orthorhombic Ca2Ta2O7 (space group Imma) by r2SCAN -> magnetic moment per atom 0.00 μ_B/atom
LiBa6ScTe4S6 (space group P-3) by r²SCAN+rVV10 -> magnetic moment per atom 0.00 μ_B/atom
CuGaSnTe4 (space group I-4), temperature: 300 by r2SCAN -> κph ∥ c (300 K, BTE, r2SCAN) 4.35 W m-1 K-1
rhombohedral Sc2AsTe (space group R-3m) by Ziman's formula (on r²SCAN's electron-phonon coupling, with PBEsol's spin-orbit correction) -> temperature coefficient of the phonon-limited resistivity at 300 K (r2SCAN, with any spin-orbit correction) 0.371 % per K